Computed values

monoclinic gallium sesquioxide, Ag on the Ga site, charge -1, spin 1/2, on the Ga site with 6 O at a mean 2.00 Å, about C1 symmetry, nucleus: Ga with 4 O at 1.81 to 1.87 Å, 3.29 Å from the atom with the most spin | PBEsol on HSE06 geometries | ⁶⁹Ga quadrupole coupling constant: -17.9 MHz | net spin within the atom's Voronoi cell: 0.002 electrons
wurtzite gallium mononitride, complex formed by Ca on the Ga site and Mn on the Ga site, charge +1, spin 1, about Cs symmetry, nucleus: Ga with 4 N at 1.88 to 2.08 Å, 3.31 Å from the atom with the most spin, mean of 2 alike | r²SCAN on HSE06 geometries | ⁶⁹Ga quadrupole coupling constant: 31.2 MHz | net spin within the atom's Voronoi cell: 0.007 electrons